1. SiO2(101) (α-cristobalite, 4.9 single silanols/nm²), band of the O-H stretch of OH bonded to Ru (one mode per cell) at the reacting site after the step O-Ru(C5H5)* + H2O → O-Ru(OH)* + CpH (earlier: RuCp2 binds at O-H and loses Cp as CpH), cell covering 1.6 square nanometres: rev-vdW-DF2 (remark: not checked against measurements; the product may have lower forms) infrared intensity per cell for polarization perpendicular to the surface 21 km/mol